ZnCu<sub>2</sub>GeSe<sub>3</sub>Te in Cm by GGA-PBEsol => E<sub>form</sub> -0.27 eV/atom
Zn2Al in Fm-3m by HISS => DOS within ~0.2 eV of E<sub>F</sub> 0.282 states/eV per atom, mean Fermi velocity ⟨v<sub>F</sub>⟩ 14.09 10⁵ m/s
HfCaGeO<sub>5</sub> in C2/c by GGA-PBEsol (remark: doubtful) => harmonic mean of the directional hole effective masses 0.861 m0
Zr4CN2 in I4/mmm by GGA-PBEsol => DOS within ~0.2 eV of E<sub>F</sub> 0.508 states/eV per atom
BiSbSTe2 in C2/m by DFT-LDA (remark: doubtful: it includes the strain energy of another functional's geometry) => E<sub>form</sub> -0.20 eV/atom
Rh<sub>6</sub>La<sub>2</sub>BC in Fm-3m by GGA-PBEsol => bulk modulus B<sub>0</sub> 194 GPa
Al<sub>3</sub>In<sub>3</sub>Sb<sub>2</sub>As<sub>4</sub> in P3m1 by HSE => a-axis length 4.284 Å, c-axis lattice parameter 20.97 Å, density 4.827 g/cc, average nearest-neighbour interatomic distance 2.571 Å, minimum distance from Al to its nearest neighbors 2.454 Å, longest Al bond length in the first coordination shell 2.666 Å
Ga<sub>2</sub>Co<sub>2</sub>ZrLa in P-3m1 by r²SCAN (remark: without LO-TO splitting) => top zone-centre optical mode 223 1/cm
PtCs<sub>2</sub>F<sub>4</sub>Cl<sub>2</sub> in I4/mmm, uniaxial strain ε = +1% along [001] by MN12-SX => computed band-gap energy 3.85 eV
HgSiPH in P3m1 by r2SCAN+rVV10 => electron band mass 0.22 m0
RbSi in P3m1 by MN15-L => computed band-gap energy 0.00 eV
SnGe4Se4Te in R3m by GGA-PBEsol (remark: doubtful: the gap is so narrow that the bands may be inverted) => harmonic mean of the directional hole effective masses 0.183 m0
Al<sub>4</sub>In<sub>3</sub>P<sub>6</sub>As in R3m by PET-OMat-S (machine-learned potential) => lowest zone-center optical phonon frequency (negative if imaginary) 35.68 1/cm
Cd<sub>5</sub>Sr in P6/mmm by PET-OMAD-S (machine-learned potential) => Voigt–Reuss–Hill shear modulus 10.64 GPa, Young's modulus E in the Hill approximation 29.27 GPa, C<sub>11</sub> 80.19 GPa, C<sub>12</sub> 42.16 GPa, C<sub>13</sub> 27.62 GPa, C<sub>33</sub> 36.71 GPa
ScCo2Pb in Fm-3m by r²SCAN (remark: without LO-TO splitting) => top zone-centre optical mode 239 1/cm
In<sub>3</sub>Al<sub>3</sub>P<sub>5</sub>Bi in Cm by GGA-PBEsol => electron band mass 0.12 m0
Ru3ZrSi2 in P-3m1 by HSE (remark: doubtful: it includes the strain energy of another functional's geometry) => energy of mixing ΔE<sub>mix</sub> (reference states: RuSi and RuZr, both in space group Pm-3m) -63.20 meV per atom
VNbMgO<sub>2</sub>F<sub>8</sub> in Cm by HSE06+D3(BJ) => E<sub>form</sub> -3.04 eV/atom
HgMn3SeTe3 in P3m1 by r²SCAN (remark: not the ground state) => maximum spin magnetic moment on a single atom 4.626 μ_B
HfTiMoPt in I4/mmm by HISS => DOS within ~0.4 eV of E<sub>F</sub> 0.464 states/eV per atom, largest normal-mode wavenumber at the simulation cell's Brillouin-zone center 279.7 1/cm, energy of mixing ΔE<sub>mix</sub> (reference states: Hf<sub>2</sub>MoPt and Ti<sub>2</sub>MoPt, both in space group P4/mmm) 34.44 meV per atom
AlInBeSeS<sub>3</sub> in P1 by HSE => computed band-gap energy 3.11 eV
AlInB<sub>2</sub>N<sub>4</sub> in Pm, uniaxial [001] strain of -2.25%, laterally clamped by revPBE0 => computed band-gap energy 4.49 eV
PbCd<sub>2</sub>Se<sub>2</sub>S<sub>2</sub> in Fmm2 by PET-OMAD-S (machine-learned potential) => E<sub>form</sub> -0.33 eV/atom
alpha-Ti, uniaxial strain ε = -2% along [0001] by r²SCAN => basal-plane ρλ 12.07 10⁻¹⁶ Ω m², ρλ along the c-axis 10.61 10⁻¹⁶ Ω m², strain energy per atom 3.235 meV per atom, stress along the uniaxial loading direction (positive for tension) -3.004 GPa
CuBa<sub>2</sub>S<sub>3</sub> in Immm by r²SCAN => cell volume per atom 26.9 A^3/atom
AuAg<sub>2</sub>Pd<sub>3</sub>O<sub>6</sub> in P2/m by GGA-PBEsol (remark: without LO-TO splitting) => top zone-centre optical mode 602 1/cm
CuRh<sub>2</sub>Ba in R-3m by GGA-PBEsol (remark: doubtful: two programs disagree under PBEsol) => ρλ along the c-axis 559.3 10⁻¹⁶ Ω m²
AlGa<sub>2</sub>Rh<sub>3</sub> in P4/mmm, in the unit cell of Co<sub>3</sub>Ga<sub>2</sub>Al by BEEF-vdW (remark: without LO-TO splitting) => top zone-centre optical mode 431 1/cm
In<sub>2</sub>ScYN<sub>4</sub> in C2/m, +1.2% (001) biaxial strain by GGA-PBEsol => lowest zone-center optical phonon frequency (negative if imaginary) 106.1 1/cm, orientationally averaged electronic relative permittivity ε<sub>r</sub>,∞ 9.159, direction-averaged n(0) 3.026
Sr3HgF8 in Pm-3m by HSE => computed band-gap energy 5.25 eV
InNiCu<sub>2</sub> in P4/mmm by GGA-PBEsol => lowest zone-center optical phonon frequency (negative if imaginary) 122.3 1/cm
InAgAuSn in I-4m2 by AM05 => cell volume per atom 20.3 A^3/atom